Calculated properties

Formula; Space group; System; Method; Remark; Result
B4 ZnO; -; Mg–Sn complex (Mg_Zn–Sn_Zn), charge +1, spin 1/2, about Cs symmetry, nucleus: Sn with 4 O at 2.02 to 2.03 Å, part of the defect and with the most spin; PBEsol on HSE06 geometries; "probably depends on the cell's size; the isotropic part lacks core polarization"; "isotropic component of the tin-119 hyperfine tensor -5641 MHz; axial component b of the tin-119 hyperfine tensor (A∥ = A_iso + 2b) -0.05 MHz"
RuAl(110) slab with Al/Ru termination carrying adsorbed Al(N(CH3)2)3; -; -; rev-vdW-DF2; -; "d_min(Al–Ru), adsorbate Al to surface Ru 2.66 Å; shortest bond between an Al atom of the adsorbate and an Al atom of the surface 2.73 Å; d_min(N–Ru), adsorbate N to surface Ru 2.27 Å; d_min(H–Ru), adsorbate H to surface Ru 2.00 Å; longest aluminum-nitrogen bond length in the adsorbate 1.93 Å; longest carbon-nitrogen bond length in the adsorbate 1.48 Å"
gas-phase reaction Hf(MeCp)2(CH3)2 + Si(OH)(CH3)(OSiH3)2 → Hf(OSi(CH3)(OSiH3)2)(MeCp)2(CH3) + CH4; -; "second reactant: a molecular model of a silanol beside a methyl; surface modeled: a low-k organosilicate"; transition-state theory with Eckart tunneling on PW6B95-D3(BJ)//ωB97X-D3(BJ); "not checked against measurements; overstated, as the saddle lies below the reactants"; "log₁₀ of the rate coefficient in cm³ molecule⁻¹ s⁻¹ at 100 °C in the high-pressure limit -17.1; log₁₀ of the rate coefficient in cm³ molecule⁻¹ s⁻¹ at 200 °C in the high-pressure limit -17.4; log₁₀ of the rate coefficient in cm³ molecule⁻¹ s⁻¹ at 300 °C in the high-pressure limit -17.6; log₁₀ of the rate coefficient in cm³ molecule⁻¹ s⁻¹ at 400 °C in the high-pressure limit -17.7"
TaN; P-62m, hexagonal; B bound to the N vacancy, B next to 5 Ta, including the vacancy's formation, B taken from B2H6 with release of H2, removed N referred to the pure element; r2SCAN; not checked against measurements; "solution energy without ZPE correction 2.51 eV; dissolution energy including zero-point vibrational energy 2.20 eV"
As solute atom in the [001]-tilt Σ5 (310) symmetric grain boundary of bcc Mo; -; one solute atom per 0.78 nm²; RPBE; only its sign in r2SCAN was checked against measurements; Rice-Wang change in work of separation per solute atom, solute left in its as-cleaved position (negative if embrittling) -2.01 eV
ferroelectric orthorhombic HfO2; -; Mg–Ta complex (Mg_Hf–Ta_Hf), in its lowest form at each charge; HSE06; "its two charges lie on unlike sites or axes; not checked against measurements"; "(−/2−) level relative to the valence band maximum 5.01 eV; dε(-1/-2)/dP, referenced to the VBM 19 meV/GPa; pressure coefficient of the energy separation from the (-1/-2) level up to the CBM -11 meV/GPa"
reaction TiCpCl3* → TiCl3* + (Cp)* on Si-terminated C54-TiSi2(111) precovered with 3.3 (Cp) per nm²; -; 1.82 nm² cell; harmonic transition-state theory on r²SCAN+rVV10//rev-vdW-DF2; "the same calculation in rev-vdW-DF2 missed its lab check on clean surfaces' barriers; only an estimate, as no saddle converged; may be too fast, as any rise to the separated fragments isn't counted"; "decadic logarithm of the forward rate coefficient in s⁻¹ at 200 °C -14.1; decadic logarithm of the forward rate coefficient in s⁻¹ at 300 °C -9.2; decadic logarithm of the forward rate coefficient in s⁻¹ at 400 °C -5.7; log10(reaction probability per collision from the gas) at 300 °C, site blocking by the layer ignored -21.0"
wurtzite Zn0.67Mg0.33O:In with 8.33% cation-site substitution and 4.17% of cation sites vacant for charge compensation; -; stress-free, one quasi-random Zn26Mg16In4O48 cell, uniform polarization reversal through the layered hexagonal structure; r²SCAN+rVV10; -; "average volume per cation in the transition-state structure 23.20 Å3; ratio of lattice constants c/a at the transition state 1.361; calculated energy band gap (at the transition state) 1.82 eV"
(110) face of bare tantalum; -; ordered monolayer of the alkyne C6H10 (R-C≡CH → RCC* + ½ H2, R = butyl), 3.72 molecules per nm², 2 per cell; rev-vdW-DF2; not checked against measurements; "grafting energy per molecule from the vapour onto the ungrafted surface (favourable when negative) -4.20 eV; ΔE_rxn per unit area (vs uncoated surface + gas, negative if exothermic) -15.7 eV/nm²; Φ_bare 4.99 eV"
bare NiAl(110); -; ordered monolayer of the phosphonic acid C4H11O3P (R-PO(OH)2 → RPO3* + H2, R = butyl), 4.33 molecules per nm², 1 per cell; rev-vdW-DF2; "this kind of calculation missed its lab check; such tilts were far too large"; angle between the chain axis and the surface normal 44 degrees
gaseous W(CO)(NH3); -; name: ammine(carbonyl)tungsten; G0W0@ωB97X-D3(BJ)//ωB97X-D3(BJ); not checked against measurements; "binding energy of the occupied level numbered 13 from the HOMO, degenerate sets counted once 18.7 eV; binding energy of the occupied level numbered 14 from the HOMO, degenerate sets counted once 29.8 eV; binding energy of the occupied level numbered 15 from the HOMO, degenerate sets counted once 33.9 eV"
amorphous In-Ga-O with In:Ga = 3:1; -; "O atom (bonded to 3 In and 1 Ga; 2.70 Å from the defect) at an O vacancy holding one H (charge +1; as H on metal; the missing O was bonded to 3 In and 1 Ga; nearest metals In at 2.0 Å, In at 2.4 Å, Ga at 2.5 Å, In at 2.6 Å and In at 2.8 Å)"; r2SCAN; "not checked against measurements; a learned potential made the glass; includes a lasting rearrangement of the glass; without the cell's charged background, about 0.2 eV higher per unit of positive charge; with the core hole its sign may differ"; "initial-state contribution to the O 1s binding energy shift from the average over O atoms in the defect-free film -0.11 eV; defect-induced initial-state shift in the O 1s binding energy of the same atom -0.01 eV"
HfZrO4; Pc, monoclinic; F–Ta complex (F_O–Ta_Hf), polar orthorhombic phase, Hf and Zr in alternate (001) planes, charge -1, spin 1/2, on the O site with 2 Hf and 2 Zr at a mean 2.19 Å, about C1 symmetry, nucleus: Zr with 7 O at 2.04 to 2.31 Å, 3.17 Å from the atom with the most spin; DD-PBE0 on HSE06 geometries; "hardly checked against measurements for such a metal; this charge is never the stable one; the isotropic part is numerically unsure by about 3 MHz; the isotropic part lacks core polarization"; isotropic hyperfine parameter a for zirconium-91 20.1 MHz
rutile SnO2; P42/mnm; Zn on Sn's site next to a vacancy of O, in its lowest form at each charge; HSE06; not checked against measurements; "(+/0) level relative to the valence band maximum 0.69 eV; dε(+1/0)/dP, referenced to the VBM -7 meV/GPa; pressure coefficient of the energy separation from the (+1/0) level up to the CBM 62 meV/GPa"
amorphous In-Ga-Zn oxide (In:Ga:Zn = 1:3:6); -; "Zn atom (bonded to 4 O and 1 H; to 4 O without the defect; 1.75 Å from the defect) at an O vacancy with one H 4.2 Å away (charge -1; as H on metal; the missing O was bonded to 1 Ga and 3 Zn; the metals nearest to the vacant site are Zn at 1.4 Å, Zn at 1.4 Å, Zn at 1.6 Å, Zn at 3.4 Å and Zn at 3.4 Å)"; r2SCAN; "such values missed their lab check; a learned potential made the glass; metals trap two of the electrons, and in HSE06 such forms are almost never as stable as charge +1"; "C_Q(⁶⁷Zn) 9.2 MHz; electric-field-gradient (EFG) asymmetry η 0.64"
clean rutile TiO2(110); -; ordered monolayer of the thiol C6H6S (R-SH → RS* + H*, R = phenyl, H* on a surface anion), 2.61 molecules per nm², 1 per cell; rev-vdW-DF2; "not checked against measurements; sensitive to the slab's thickness"; "grafting energy per molecule from the vapour onto the ungrafted surface (favourable when negative) -1.12 eV; ΔE_rxn per unit area (vs uncoated surface + gas, negative if exothermic) -2.9 eV/nm²"
SiO2/Si(001) system with nitrogen incorporation; -; "added N atom (bonded to 1 H at 1.02 Å and 2 Si at 1.71 to 1.73 Å; 0.8 Å into the Si from the interface) at a regular Si-Si bond with added NH (charge 0; 0.8 Å into the Si from the interface) in a stack"; r²SCAN ΔSCF on HSE06 geometries; "atoms' shifts narrowly missed their lab check; one small model of the interface"; N 1s peak position in binding energy (zero at the Si VBM, one-point experimental calibration) 397.27 eV
gas-phase dissociative ionization e⁻ + S(NHMe)(NEtMe) → S(NHMe)⁺ + NEtMe + 2 e⁻; -; -; r²SCAN-D4//ωB97X-D3(BJ); not checked against measurements; thermodynamic threshold (T = 0 K) 10.09 eV
(211)-oriented SrF2 surface; Fm-3m, cubic; fluorite-type structure, 15.4 Å slab, relaxed in the 1×1 cell, cut between atomic planes 1.18 Å apart, with Sr and F outermost on both sides, for the F atom 2.29 Å below the outermost atom; r2SCAN; the clean faces are a reconstruction, which may need heat to form; "outward relaxation relative to the bulk-terminated position -0.08 Å; lateral displacement relative to the bulk-terminated position 0.02 Å; partial charge from Bader analysis -0.86 e; shortest F-Sr interatomic distance 2.463 Å"
amorphous In-Zn-O with In:Zn = 1:3; -; "H atom (neighbours Zn at 1.66 Å (which has 3 O), In at 2.01 Å (3 O); nearest O at 2.53 and 2.56 Å) at an O vacancy holding one H (charge -1; as H on metal; the missing O was bonded to 1 In and 3 Zn; nearest metals In at 1.5 Å, Zn at 1.8 Å, Zn at 1.9 Å, Zn at 2.2 Å and In at 3.3 Å)"; r2SCAN; "such values missed their lab check, which had only other elements; a learned potential made the glass; it may ionize in a larger cell; metals trap two of the electrons, and in HSE06 such forms are almost never as stable as charge +1"; "²H NMR quadrupolar coupling parameter C_Q 0.053 MHz; electric-field-gradient (EFG) asymmetry η 0.26"
reaction 2 Ta(CH3)3Cl2(g) + 13/4 [AlH(CH3)2]2(g) → Ta2Al(s) + 3/2 Al(CH3)3(g) + 4 Al(CH3)2Cl(g) + 13/2 CH4(g); -; -; rev-vdW-DF2; this method missed its lab check, putting depositions too far uphill; "electronic reaction energy ΔEr -5.49 eV; free energy change of the reaction at 200 °C, 1 bar of each gas -9.33 eV; free energy change of the reaction at 300 °C, 1 bar of each gas -10.19 eV; free energy change of the reaction at 400 °C, 1 bar of each gas -11.01 eV"
hydroxylated (0001) surface of hexagonal La2O3 with 10.0 OH groups per nm²; -; "surface O atom (bonded to H and 2 La, and to Hf of the adsorbate; 0.1 Å below the adsorbate-free surface's top heavy atom) beside the adsorbed product of the step O-Hf(C5H5)(NMe2)2* + H2O → O-Hf(C5H5)(NMe2)(OH)* + HNMe2 (earlier: HfCp(NMe2)3 binds at O-H and loses NMe2 as HNMe2), coverage 0.83 per nm²"; HSE06 ΔSCF on r²SCAN+rVV10 geometries; "its lab check passed, but had no case like this; one of several forms of this termination; the surface is metastable, as it has a lower form; the substrate's O line converged slowly; the product may have lower forms; a little less sure, as it converged slowly"; O 1s binding energy shift relative to the substrate peak 2.84 eV
bare TiN(100); -; "W atom (in F4W; bonded to 4 F, and to N and 2 Ti of the surface) of the adsorbed product of the step WF5* → WF4* + F* (earlier: WF6 dissociates at its bond to F), coverage 0.86 per nm²"; RPBE ΔSCF on r²SCAN+rVV10 geometries; "not checked against measurements; the product may have lower forms; less sure for a transition metal in a compound"; work-function-corrected W 4f7/2 binding energy shift vs. W with 6 bonded F neighbours in WF6 vapour (Φ of the adsorbate-free surface added) -10.32 eV
Ti2N; P4_2/mnm, tetragonal; Ir at the N position (Ir_N), rich limits set by the pure elements or spontaneous vacancies, ignoring other compounds; optB86b-vdW on r²SCAN geometries; not checked against measurements; "heat of solution of bulk iridium at the Ti-rich limit 2.58 eV; heat of solution of bulk iridium at the N-rich limit 6.93 eV"
amorphous In-Ga-Zn oxide (In:Ga:Zn = 1:4:1); -; O atom (bonded to 1 In and 2 Ga at 1.85 to 2.10 Å), defect-free, quenched sample 6; r2SCAN; "such values missed their lab check; a learned potential made the glass"; "¹⁷O quadrupole coupling constant (C_Q) 6.18 MHz; electric-field-gradient (EFG) asymmetry η 0.11"
amorphous In-Ga-Zn oxide (In:Ga:Zn = 3:2:1); -; "H atom (of a hydroxyl; nearest O at 0.978 and 1.79 Å; its O has Zn at 2.14 Å (which has 5 O), In at 2.18 Å (5 O), In at 2.36 Å (6 O), In at 2.50 Å (6 O)) at interstitial H (charge +1; as a hydroxyl; nearest metals In at 2.3 Å, In at 2.5 Å, In at 2.6 Å, Zn at 2.7 Å and In at 2.8 Å)"; HSE06 on r²SCAN geometries; "such values missed their lab check, which had only other elements; a learned potential made the glass"; "²H NMR quadrupolar coupling parameter C_Q 0.249 MHz; electric-field-gradient (EFG) asymmetry η 0.07"
otherwise hydrogen-terminated Si(110) surface; -; band of the Si-H stretch of SiH3 bonded to Ge (2 modes per cell) at the reacting site after the step Si2H6(g) → SiH3* + SiH3* (at two bonded surface atoms (bare Ge and bare Ge)), 1.3 nm² cell; r²SCAN+rVV10; "not checked against measurements; the product may have lower forms"; IR intensity per cell with the field normal to the surface 0.2 km/mol
otherwise clean (2×4)-reconstructed (001) surface of InP with mixed dimers; -; "reaction C(CH3)3* → H* + CH2C(CH3)2(g) (β-hydride elimination; the group's β H atom goes to a surface P atom that is bonded to its site) at the two atoms of one dimer (In-C(CH3)3 and bare P), 2.77 nm² cell"; HSE06-D3(BJ)//r²SCAN+rVV10; not checked against measurements; "reaction energy with products at infinite separation 0.59 eV; ΔEr to the adsorbed product state, prior to desorption -0.15 eV; energy of desorption of the gaseous product 0.75 eV"
gaseous ZnEt2(SMe2); -; name: (dimethyl sulfide)diethylzinc; G0W0@ωB97X-D3(BJ)//ωB97X-D3(BJ); not checked against measurements; "binding energy of the occupied level numbered 8 from the HOMO, degenerate sets counted once 12.3 eV; binding energy of the occupied level numbered 9 from the HOMO, degenerate sets counted once 13.3 eV; binding energy of the occupied level numbered 10 from the HOMO, degenerate sets counted once 13.9 eV; binding energy of the occupied level numbered 11 from the HOMO, degenerate sets counted once 14.1 eV; binding energy of the occupied level numbered 12 from the HOMO, degenerate sets counted once 14.4 eV; binding energy of the occupied level numbered 13 from the HOMO, degenerate sets counted once 14.8 eV"
amorphous In-Ga-O with In:Ga = 2:1; -; "O atom (bonded to 3 In and 1 Ga; 3.78 Å from the defect) at an O vacancy holding two H (charge 0; as two H on metals; the missing O was bonded to 1 In and 2 Ga; nearest metals Ga at 2.0 Å, Ga at 2.1 Å, In at 2.4 Å, In at 2.9 Å and Ga at 3.6 Å)"; r2SCAN; "such values missed their lab check; a learned potential made the glass"; "¹⁷O quadrupole coupling constant (C_Q) -2.80 MHz; electric-field-gradient (EFG) asymmetry η 0.42"
the gas-phase protolysis InF3 + (CH3)3CNH2 → In((CH3)3CNH)F2 + HF; -; -; collision-limit rate theory on ωB97M-V//ωB97X-D3(BJ); "this method missed its lab check on rates; no saddle was found, and the real rate may be far lower; the pair may be trapped as a complex"; "common logarithm of an upper bound on the high-pressure-limit reaction probability per collision at 100 °C -3.2; common logarithm of an upper bound on the high-pressure-limit reaction probability per collision at 200 °C -2.7; common logarithm of an upper bound on the high-pressure-limit reaction probability per collision at 300 °C -2.5; common logarithm of an upper bound on the high-pressure-limit reaction probability per collision at 400 °C -2.2"
Hf(MeCp)2Me(OMe) adsorbed on bare Ru(0001); -; coverage 0.63 per nm², intact; r²SCAN+rVV10; "partly dissociated, with a bond stretched by over 18%; at best metastable, as a reacted form is lower in r2SCAN+rVV10"; "d_min(Hf_ads-Ru_surf) 2.67 Å; d_min(O_ads-Ru_surf) 2.17 Å; d_min(H_ads-Ru_surf) 1.86 Å; largest Hf-C bond length change upon adsorption 1.333 Å; largest C-H bond length change upon adsorption 0.078 Å"